Calculated properties

We ran r2SCAN+U on LiFeGeO4 (Pnma) and found that its bulk modulus is 118 GPa.